Computed values

When RbTiCl₃ in C2/c is calculated with r2SCAN+U+rVV10, the magnetic moment is 0.0 μ_B/atom.